{"compound": "2H-copper(I) aluminate", "system": "(0001) in-plane biaxial strain of -3.6%", "method": "rigid-ion Morse (force field)", "lowest optical phonon frequency at Γ (imaginary shown as negative) [cm-1]": -92.80}
{"compound": "HfSnSi2O8", "space_group": "No. 119", "system": "(001) in-plane biaxial strain of -3.6%, no out-of-plane cell relaxation", "method": "MACE-MPA-0 (machine-learned potential)", "lowest optical phonon frequency at Γ (imaginary shown as negative) [cm-1]": 60.39}
{"compound": "ordered In0.5Ga0.5P", "space_group": "No. 156", "system": "(0001) in-plane biaxial strain of -3%", "method": "MACE-MPA-0+D3(BJ) (machine-learned potential)", "lowest optical phonon frequency at Γ (imaginary shown as negative) [cm-1]": 41.76}
{"compound": "Mg2CoZnO4", "space_group": "No. 99", "method": "MACE-MPA-0 (machine-learned potential)", "remark": "not the ground state", "lowest optical phonon frequency at Γ (imaginary shown as negative) [cm-1]": 114.7}
{"compound": "ordered In0.5Ga0.5As0.5Sb0.5", "space_group": "No. 25", "method": "PBEsol", "lowest optical phonon frequency at Γ (imaginary shown as negative) [cm-1]": 45.64}
{"compound": "ordered TlCl0.5I0.5", "space_group": "No. 38", "system": "-1.5% [100] uniaxial strain", "method": "MACE-MPA-0 (machine-learned potential)", "lowest optical phonon frequency at Γ (imaginary shown as negative) [cm-1]": -34.24}
{"compound": "SrF2", "space_group": "Pnma", "system": "+2.4% shear strain between [001] and [010]", "method": "PBE", "lowest optical phonon frequency at Γ (imaginary shown as negative) [cm-1]": 52.14, "average ε∞": 2.368, "directionally averaged long-wavelength refractive index": 1.539, "experiment": "unstrained SrF2 (PbCl2 type, Pnma): refractive index = 1.482 (at 589 nm); unstrained SrF2 (fluorite, Fm-3m): electronic permittivity = 2.07 (80 K)"}
{"compound": "2H-tungsten telluride", "method": "r2SCAN+rVV10", "lowest optical phonon frequency at Γ (imaginary shown as negative) [cm-1]": 21.34}
{"compound": "ordered Mg0.8Zn0.2O", "space_group": "No. 87", "method": "rigid-ion Morse (force field)", "lowest optical phonon frequency at Γ (imaginary shown as negative) [cm-1]": 199.6}
{"compound": "GeS (germanium(II) sulfide)", "space_group": "No. 160", "method": "MACE-MPA-0 (machine-learned potential)", "lowest optical phonon frequency at Γ (imaginary shown as negative) [cm-1]": 132.2}
{"compound": "Ru3Ga", "space_group": "Fm-3m", "method": "PET-OMat-S (machine-learned potential)", "lowest optical phonon frequency at Γ (imaginary shown as negative) [cm-1]": 165.2}
{"compound": "strontium dicarbide-I", "system": "+2% [001] uniaxial strain", "method": "PET-OMat-S (machine-learned potential)", "lowest optical phonon frequency at Γ (imaginary shown as negative) [cm-1]": 178.4}
{"compound": "Pb2ZrTiO6", "space_group": "Pmm2", "system": "started as Pmm2", "method": "SevenNet-0 (machine-learned potential)", "lowest optical phonon frequency at Γ (imaginary shown as negative) [cm-1]": 44.63}
{"compound": "K2MgSnO4", "space_group": "No. 216", "method": "MACE-MPA-0 (machine-learned potential)", "lowest optical phonon frequency at Γ (imaginary shown as negative) [cm-1]": -168.4}
{"compound": "RuNiSi2", "space_group": "No. 123", "system": "P = 3 GPa", "method": "r2SCAN", "lowest optical phonon frequency at Γ (imaginary shown as negative) [cm-1]": 129.0}
{"compound": "TiTaNbC3", "space_group": "I4mm", "method": "SevenNet-l3i5 (machine-learned potential)", "lowest optical phonon frequency at Γ (imaginary shown as negative) [cm-1]": 123.4}
{"compound": "TaP (tantalum monophosphide)", "space_group": "No. 187", "system": "(0001) in-plane biaxial strain of -1.2%", "method": "r2SCAN", "lowest optical phonon frequency at Γ (imaginary shown as negative) [cm-1]": 324.6}
{"compound": "ordered Ta0.5Nb0.5C", "space_group": "No. 51", "method": "SevenNet-l3i5 (machine-learned potential)", "lowest optical phonon frequency at Γ (imaginary shown as negative) [cm-1]": 127.0}
{"compound": "TaRuCo2", "space_group": "P4/mmm", "method": "SevenNet-0 (machine-learned potential)", "lowest optical phonon frequency at Γ (imaginary shown as negative) [cm-1]": 74.47}
{"compound": "ordered W0.5Mo0.5S2", "space_group": "No. 6", "system": "(001) in-plane biaxial strain of -0.5%", "method": "PBE+D3(BJ)", "lowest optical phonon frequency at Γ (imaginary shown as negative) [cm-1]": 150.6, "average ε∞": 12.31, "directionally averaged long-wavelength refractive index": 3.509}
{"compound": "argutite (germanium oxide)", "system": "(001) in-plane biaxial strain of +2.4%, no out-of-plane cell relaxation", "method": "MACE-MPA-0 (machine-learned potential)", "lowest optical phonon frequency at Γ (imaginary shown as negative) [cm-1]": 166.9}
{"compound": "ReO3 (rhenium(VI) oxide)", "space_group": "No. 182", "system": "(0001) in-plane biaxial strain of +3%, no out-of-plane cell relaxation", "method": "PBEsol", "lowest optical phonon frequency at Γ (imaginary shown as negative) [cm-1]": 204.3}
{"compound": "ordered W0.5Mo0.5SSe", "space_group": "No. 156", "system": "(0001) in-plane biaxial strain of +4.5%", "method": "rev-vdW-DF2", "lowest optical phonon frequency at Γ (imaginary shown as negative) [cm-1]": 16.52}
{"compound": "Ba2SrSn3O9", "space_group": "P4/mmm", "method": "SevenNet-0 (machine-learned potential)", "lowest optical phonon frequency at Γ (imaginary shown as negative) [cm-1]": 28.99}
{"compound": "ordered W0.5Mo0.5Se2", "system": "two-dimensional crystal, uniaxially strained by +1.6% along a shortest lattice vector", "method": "PET-OMat-S (machine-learned potential)", "lowest optical phonon frequency at Γ (imaginary shown as negative) [cm-1]": 99.47}
{"compound": "TaW2MoS8", "space_group": "P-6m2", "method": "GFN1-xTB (tight binding)", "lowest optical phonon frequency at Γ (imaginary shown as negative) [cm-1]": 12.99}
{"compound": "WVN2", "space_group": "No. 123", "method": "PBEsol", "remark": "doubtful", "lowest optical phonon frequency at Γ (imaginary shown as negative) [cm-1]": -320.8}
{"compound": "ordered GaP0.5Sb0.5", "space_group": "No. 115", "system": "at the lattice parameters of Ga2AsSb", "method": "PBEsol", "lowest optical phonon frequency at Γ (imaginary shown as negative) [cm-1]": 72.32}
{"compound": "ordered CsSrCl1.5I1.5", "space_group": "No. 115", "method": "PBE", "lowest optical phonon frequency at Γ (imaginary shown as negative) [cm-1]": -25.18, "average ε∞": 2.806, "directionally averaged long-wavelength refractive index": 1.675, "ne − no": 0.003}
{"compound": "ZrS2 (zirconium(IV) sulfide)", "system": "two-dimensional crystal", "method": "PBE", "lowest optical phonon frequency at Γ (imaginary shown as negative) [cm-1]": 144.7}
{"compound": "CaPbSn2O6", "space_group": "Amm2", "method": "MACE-MPA-0 (machine-learned potential)", "lowest optical phonon frequency at Γ (imaginary shown as negative) [cm-1]": -61.01}
{"compound": "SbSeS", "space_group": "No. 12", "method": "PET-OMat-S+D3(BJ) (machine-learned potential)", "lowest optical phonon frequency at Γ (imaginary shown as negative) [cm-1]": 27.64}